DFT results

[DFT-PBEsol] Sc5N4 (R-3m, #166): volume per atom = 13 Å³ per atom